Computed values

Q: What does r²SCAN give for an O atom (bonded to 2 In and 1 Zn; 3.38 Å from the defect) at an O vacancy holding one H (charge +1; as H on metal; the missing O was bonded to 2 Ga and 1 Zn; nearest metals Zn at 2.0 Å, Ga at 2.5 Å, Ga at 3.3 Å, In at 3.6 Å and In at 3.7 Å) in InGaZnO4 (amorphous, low density, 4.75 g/cm³) (remark: such values missed their lab check; a learned potential made the glass; includes a lasting rearrangement of the glass)?
A: The quadrupole coupling C_Q of ¹⁷O is 5.17 MHz and the field-gradient asymmetry η is 0.46.

Task: estimate the r2SCAN with HSE06 band edges result for P replacing Ge in zinc-blende GeSi (atoms exchanged with reservoirs of the pure elements) (remark: not checked against measurements).
Answer: formation energy with Fermi level in mid gap 0.21 eV and most stable charge with Fermi level in mid gap 1 e

Q: What does PBEsol at r2SCAN's lattice give for a Ti–O defect pair (Ti_{Zr}–O_{i}) in m-zirconia (charge 0, C1 symmetry, local vibrational mode: the only one, mainly a stretch of O-O) (remark: its lab check passed, but had no case like this; the structure may be metastable in r2SCAN)?
A: The harmonic wavenumber is 892 cm-1.

Task: estimate the HSE result for hydrogen interstitial (H_i) in a-In-Ga-Zn-O with In:Ga:Zn = 3:2:1 (mean over sites, Fermi level at the conduction band minimum, against ½H2) (remark: a learned potential made the glass; not checked against measurements).
Answer: formation energy (charge +1) -0.82 eV and formation energy (charge -1, counting only the hydride at -1) 1.24 eV

Q: What does r²SCAN give for a free-standing 0.43 nm diameter [100] nanowire of RhSi (Pnma) (6 atoms per repeat, as Rh3Si3)?
A: The share of the bulk's bonds lost in the ideal cut (bonds of up to 2.89 Å) is 50 % and the share of undercoordinated atoms in the ideal cut is 100 %.

Task: estimate the PBE0-D3(BJ)//ωB97X-D3(BJ) result for TiCl4 + HN(CH3)2 → Ti(N(CH3)2)Cl3 + HCl (protonolysis, gas phase) (remark: the same calculation in ωB97M-V missed its lab check on activation energies).
Answer: activation enthalpy at 298 K (from separated reactants, singlet path) 35.2 kJ/mol

Q: What does ωB97M-V//ωB97X-D3(BJ) give for gaseous GaCl2(StBu) (name: (tert-butanethiolato)dichlorogallium)?
A: The Ga 4s share of the extra electron's orbital in the relaxed anion is 32 %, the Ga 4p share of the extra electron's orbital in the relaxed anion is 22 %, the Cl 3p share of the extra electron's orbital in the relaxed anion is 19 %, the S 3p share of the extra electron's orbital in the relaxed anion is 17 %, the share of the extra electron's orbital in the relaxed anion that lies outside the free atoms' occupied shells is 8 % and the root-mean-square radius of the extra electron's orbital in the relaxed anion is 2.2 Å.

Q: What does HSE give for La replacing Hf in zircon-type hafnium silicate (ground-state structure at each charge state q) (remark: not checked against measurements)?
A: The change in formation energy at a hydrostatic volume change of -1.5% (charge -1, Fermi level at the valence band top) is 395 meV, the change in formation energy at a hydrostatic volume change of +1.5% (charge -1, Fermi level at the valence band top) is -387 meV, the change in formation energy at -2% biaxial strain in the (001) plane (charge -1, Fermi level at the valence band top) is 746 meV, the change in formation energy at +2% biaxial strain in the (001) plane (charge -1, Fermi level at the valence band top) is -665 meV, the change in formation energy at -1% strain under uniaxial stress along [100] in the most favourable orientation (charge -1, Fermi level at the valence band top) is 171 meV and the change in formation energy at +1% strain under uniaxial stress along [100] in the most favourable orientation (charge -1, Fermi level at the valence band top) is -164 meV.

Q: What does rev-vdW-DF2 give for Al(acetylacetonate)I2/IrAl(110) (Al/Ir-terminated) (acac: acetylacetonate) (remark: some starts fell apart, so it may be short-lived)?
A: The longest C-C bond length within the adsorbate is 1.51 Å, the longest C-O bond length within the adsorbate is 1.41 Å, the Al-O bond length within the adsorbate is 1.87 Å and the longest Al-I bond length within the adsorbate is 2.77 Å.

Task: estimate the RPBE + Boltzmann transport with electron-phonon scattering result for AgHf (P4/nmm) (remark: the same calculation in r2SCAN missed its lab check on Hall coefficients for a constant mean free path).
Answer: ordinary weak-field Hall coefficient at 295 K (negative if electron-like) (field along a) 1.59 ×10⁻¹⁰ m³/C, ordinary weak-field Hall coefficient at 295 K (negative if electron-like) (field along c) 0.646 ×10⁻¹⁰ m³/C, ordinary weak-field Hall coefficient at 295 K (negative if electron-like) (averaged over directions) 1.27 ×10⁻¹⁰ m³/C and phonon-limited Hall mobility at 295 K (from the means over directions) 7.2 cm²/(V s)

Task: estimate the r²SCAN result for polar orthorhombic (Pca21) Hf0.5Zr0.5O2 with C on 3.12% of the cation sites (fully relaxed, one Zr16Hf15CO64 special quasirandom structure (SQS), single-domain, x_1 along the long axis and x_3 along P, with P referenced to fluorite) (remark: not checked against measurements).
Answer: piezoelectric constant d33 -1.0 pm/V, piezoelectric constant d31 -3.8 pm/V, piezoelectric constant d32 -2.2 pm/V, piezoelectric constant d15 -3.6 pm/V, piezoelectric constant d24 6.5 pm/V and piezoelectric constant d33,f of a clamped film (along c) -2.74 pm/V

Q: What does r2SCAN with semicore states give for a Ga atom (bonded to 4 O at 1.84 to 1.89 Å) (the higher in coupling of 2 such) in non-crystalline Ga-Zn oxide of metal composition Ga:Zn = 1:1 (pristine structure from quench run 2) (remark: such values missed their lab check; a learned potential made the glass)?
A: The quadrupole coupling C_Q of ⁷¹Ga is 13.9 MHz.